First-principles data

Calculations on C8H6N2O2Se4 (space group P-1, No. 2) (+1.6% biaxial strain parallel to (100), zero out-of-plane strain) with HSE06+D3(BJ) (remark: doubtful) yield a mean electron effective mass of 0.81 electron masses.
Calculations on GaTi5 (space group Cmmm, No. 65) with DFT-LDA (remark: doubtful: it includes the strain energy of another functional's geometry) yield a formation energy of -0.21 eV per atom.